Formula	Space group	lab value	Functional	Remark	Result
orthorhombic Ca2Ge (100)/cubic BaZrO3 (100) stack	-	-	r2SCAN+rVV10	-	work of separation (WoS) 1.76 J m-2; minimum interfacial distance 2.37 Å; interface dipole 0.52 eV
Sb (0001) on a Mg2SiO4 (100) substrate	-	-	r2SCAN+rVV10	this method failed a lab check: a work of adhesion's change between two substrates	interfacial cleavage energy 0.38 J m-2; work of adhesion (limited to the metal's work of cohesion) 0.38 J m-2; contact angle 74 degrees
CrB-type TaB (010)/cubic CdSe (110) stack	-	-	r2SCAN+rVV10	-	minimum interfacial distance 2.60 Å; interface dipole 0.04 eV
tetragonal Ba4As2O (001) with a body-centered cubic W (100) overlayer	-	-	r2SCAN+rVV10 with HSE06 band edges	this method failed a lab check: a barrier's change between two metals on one substrate	n-type SBH -0.04 eV; p-type SBH 1.18 eV
rhombohedral MgAl2Se4 (0001)/orthorhombic Sr3P4 (010) stack	-	-	r2SCAN+rVV10	-	work of separation (WoS) 0.26 J m-2; minimum interfacial distance 3.24 Å; interface dipole 0.13 eV
Zr3Cu4Si2/3C-SiC (001) interface	-	-	r2SCAN with HSE06 band edges	this method failed its lab check	n-type SBH 0.32 eV; p-type SBH 1.90 eV
TaNi2Ga/c-BN (110) interface	-	-	r2SCAN	-	interface energy E_int 3.66 J m-2
rhombohedral KPrS2 (10-14)/rhombohedral BaTiO3 (11-20) stack	-	-	r2SCAN+rVV10	-	work of separation (WoS) 0.76 J m-2; minimum interfacial distance 2.39 Å; interface dipole 0.11 eV
carborundum (SiC)	P63mc (4H)	-	dielectric-dependent hybrid r2SCAN	-	calculated energy gap 3.51 eV
chalcopyrite AgAlTe2 (110)/chalcopyrite CuInTe2 (110) heterostructure, lattice match 3	-	-	r2SCAN+rVV10 with HSE06 band edges	this method missed its lab check	valence-band offset (AgAlTe2 minus CuInTe2) -0.45 eV; conduction-band offset (AgAlTe2 minus CuInTe2) 0.68 eV
orthorhombic Ag2BaSnS4 (001)/cubic Sc2O3 (100) stack	-	-	r2SCAN+rVV10	-	work of separation (WoS) 1.04 J m-2; minimum interfacial distance 2.11 Å; interface dipole 1.28 eV
cubic ZnTe (100)/chalcopyrite-type ZnSnSb2 (100) heterostructure, lattice match 3	-	-	r2SCAN+rVV10	not checked against measurements	valence-band offset (ZnTe minus ZnSnSb2) -0.43 eV; conduction-band offset (ZnTe minus ZnSnSb2) 1.09 eV
orthorhombic Ir3Si4 (100)/orthorhombic Ir2Si (001) stack	-	-	r2SCAN+rVV10	-	work of separation (WoS) 3.97 J m-2; minimum interfacial distance 2.30 Å; Φ(Ir3Si4) − Φ(Ir2Si) -0.51 eV
GaAs/In0.5Al0.5P on GaAs(001)	-	the interface of GaAs with In0.5Al0.5P: conduction band offset = 0.31 eV (In0.5Al0.5P's edge is the higher), valence band offset = 0.62 eV (GaAs's edge is the higher)	HSE06 with spin–orbit coupling	-	conduction-band offset (In0.5Al0.5P minus GaAs) 0.136 eV; valence-band offset (GaAs minus In0.5Al0.5P) 0.759 eV; calculated band gap Eg of GaAs 1.304 eV; calculated band gap Eg of In0.5Al0.5P 2.199 eV
TaNi3 on 3C-SiC(001)	-	-	r2SCAN	-	interface energy E_int 1.88 J m-2
Mo (110) on a Li-terminated LiAlO2 (101) substrate	-	-	r2SCAN+rVV10	-	separation between the metal and substrate slabs 1.88 Å